First-principles data

Formula, Symmetry, Case, Functional, Remark, Result
NaCaP, "F-43m, cubic", -, evGW0@r2SCAN, -, theoretical energy gap 3.14 eV
KB2BiO6, "R-3, rhombohedral", -, r2SCAN meta-GGA, doubtful, hole eff. mass (directional harmonic avg.) 4.038 m_e
Li3PSe4, Pmn21, -, evGW0@r2SCAN, -, "theoretical direct gap E_g,dir 3.869 eV"
Al4TeSeS2, "R3m, rhombohedral", at 4 GPa, r2SCAN+D3(BJ), without LO-TO splitting, highest optical phonon frequency at Γ 495 cm-1
Lu2BiAsO8, "C2, monoclinic", -, r2SCAN meta-GGA, -, distance from arsenic to the closest atom in its first coordination shell 1.706 Å; longest center-to-vertex distance in the As coordination polyhedron 1.720 Å
LuMoO4I, C2/m, -, r2SCAN meta-GGA, -, cell volume per atom 18.8 Å³/atom
AgGeP, "R3m, rhombohedral", on the lattice of AuGeP, BEEF-vdW, without LO-TO splitting, highest optical phonon frequency at Γ 423 cm-1
HfZrSnC, "P6_3mc, hexagonal", -, DFT (PBEsol), -, bulk modulus B_0 144 GPa
BaRh2GeP, I4mm, -, PBEsol+DMFT, -, largest lasting magnetic moment of any d shell in the paramagnetic regime 0.000 μB; largest equal-time local magnetic moment of any d shell 1.186 μB; mass enhancement factor 1.043
TaIrSi2, "Pmc2_1, orthorhombic", -, DFT (PBEsol), -, lowest optical phonon frequency at Γ (imaginary shown as negative) 75.15 cm-1; electron-phonon coupling constant λ 0.434; electron mean free path at room temperature 4.008 nm
LaYCd2, "Fm-3m, cubic", -, HSE06 hybrid DFT, doubtful: it includes the strain energy of another functional's geometry, formation energy per atom -0.39 eV/atom
CaPd2Sb, "R-3m, rhombohedral", -, revTPSS, -, formation energy per atom -0.70 eV/atom
Hg3STe2, Imm2, -, Stillinger-Weber (force field), -, bulk modulus B_0 48 GPa
β-Cu2HgI4, "I-42m, tetragonal", -3% uniaxial strain along [001], GFN1-xTB (tight binding), -, energy difference ΔE with respect to the unstrained lattice 1.973 meV per atom; uniaxial stress σ (positive in tension) -0.615 GPa
Ga3Al2Bi5, I-4m2, -, r2SCAN+SOC, -, cell volume per atom 32.4 Å³/atom
rock-salt ZrN, Fm-3m, +4.5% shear strain between [001] and [110], optPBE-vdW, doubtful, energy difference ΔE with respect to the unstrained lattice 7.837 meV per atom